Q: What does DFT (r2SCAN) give for BaAu2HfSe3S (P1) (on the lattice of BaAg2HfSe3S)?
A: The static permittivity is 12.

Q: What does DFT-PBEsol give for NaKAsH (P3m1, trigonal) (on the lattice of KNaPH)?
A: The static permittivity is 12.

Task: estimate the DFT-PBEsol result for Ga2TeS5 (P1).
Answer: static permittivity 13

Task: estimate the DFT (r2SCAN) result for ZrGe2O6 (P-31m, trigonal) (+2.25% shear strain between [11-20] and [0001]).
Answer: static permittivity 21

Q: What does DFT (r2SCAN) give for Cd2MgBeTe4 (P-42m, tetragonal) (+0.8% biaxial strain in the (001) plane)?
A: The static permittivity is 10.

Task: estimate the DFT (r2SCAN) result for delafossite CuScO2 (R-3m, rhombohedral) (-2.4% uniaxial strain along [1-100]).
Answer: static permittivity 12

Q: What does DFT (r2SCAN) give for Cu2AgPS4 (Pmn21, orthorhombic) (+0.8% biaxial strain in the (001) plane)?
A: The static permittivity is 10.

Q: What does r2SCAN+D3(BJ)-ATM give for magnesium orthosilicate (P-3m1, trigonal) (+1% biaxial strain in the (0001) plane)?
A: The static permittivity is 8.
Measurements on unstrained Mg2SiO4 (forsterite, Pnma) find a static permittivity of 6.22 (298 K).

Task: estimate the DFT-PBEsol result for NaMg2InSe3S (Cm).
Answer: static permittivity 8

Q: What does DFT-PBEsol give for AlMg2CuS4 (I-42m, tetragonal)?
A: The static permittivity is 8.

Q: What does DFT-PBEsol give for InRbC2O6 (R-3, rhombohedral)?
A: The static permittivity is 7.

Task: estimate the r2SCAN+D3(BJ) result for MgNa2Cl4 (Cmmm, orthorhombic).
Answer: static permittivity 5

Task: estimate the DFT (r2SCAN) result for Cu2CdSiS4 (Pmn21) (at 7.5 GPa).
Answer: static permittivity 9

Task: estimate the DFT-PBEsol result for CsRb5Au4I2 (C2).
Answer: static permittivity 6

Q: What does DFT-PBEsol give for LaLiSTe (R-3m)?
A: The static permittivity is 13.

Task: estimate the DFT-PBEsol result for Hf2GeSiO8 (Cmm2).
Answer: static permittivity 28

Task: estimate the DFT (r2SCAN) result for Li2MgSiSe4 (Pmn21, orthorhombic).
Answer: static permittivity 7

Q: What does DFT (r2SCAN) give for hafnia (P42/nmc, tetragonal)?
A: The static permittivity is 121.
In the lab, HfO2 (phase not stated) shows a static permittivity of 25 (gate dielectric).

Task: estimate the DFT-PBEsol result for AlGa2In2P5 (R3m, rhombohedral) (remark: doubtful).
Answer: static permittivity 13

Task: estimate the DFT (r2SCAN) result for Ge3N4 (P31c) (+2.4% uniaxial strain along [11-20], other dimensions held).
Answer: static permittivity 9
Measurements on Ge3N4 (phase not stated) find a static permittivity of 6.5 (film).

Q: What does DFT (r2SCAN) give for MgGeAsP (I212121, orthorhombic)?
A: The static permittivity is 11.

Q: What does DFT (r2SCAN) give for Be2Cd2S3Se (Amm2, orthorhombic) (at 10 GPa)?
A: The static permittivity is 8.

Task: estimate the r2SCAN+D3(BJ)-ATM result for GaAgI4 (I-4, tetragonal) (at 3 GPa).
Answer: static permittivity 6

Task: estimate the DFT-PBEsol result for BiLaO4 (I41/a, tetragonal) (remark: doubtful: two programs disagree under PBEsol).
Answer: static permittivity 67

Task: estimate the DFT-PBEsol result for Be6S5O (P31m, trigonal) (-0.8% biaxial strain in the (0001) plane).
Answer: static permittivity 8

Q: What does r2SCAN+D3(BJ)-ATM give for Cs2AsOF5 (I4mm, tetragonal)?
A: The static permittivity is 5.

Task: estimate the DFT (r2SCAN) result for lithium hexafluorotantalate (Fm-3m, cubic).
Answer: static permittivity 6

Task: estimate the DFT (r2SCAN) result for TlY2CsSe4 (P-6m2, hexagonal) (+1% uniaxial strain along [0001]).
Answer: static permittivity 15

Task: estimate the DFT-PBEsol result for MgLi2SiTe4 (I-42m).
Answer: static permittivity 9

Task: estimate the r2SCAN+D3(BJ) result for rock-salt magnesium selenide (+3.6% uniaxial strain along [001]).
Answer: static permittivity 21

Task: estimate the DFT-PBEsol result for CdZn3Te4 (P-4m2) (remark: doubtful).
Answer: static permittivity 12

Task: estimate the DFT-PBEsol result for Mg3BeTe4 (Cm, monoclinic) (-0.5% uniaxial strain along [010]).
Answer: static permittivity 9